With DFT (PBEsol), we obtain for a (100) slab of AsCo2PSr in I4mm, tetragonal (d_slab = 7.6 Å) a net magnetic moment of 0.00 μB/atom.